Computed values

Q: What does SCAN give for Ba4SeO3 in Pm-3m (remark: doubtful: it includes the strain energy of another functional's geometry)?
A: The E_mix (ref. BaO and BaSe, both Fm-3m) is 307 meV/atom.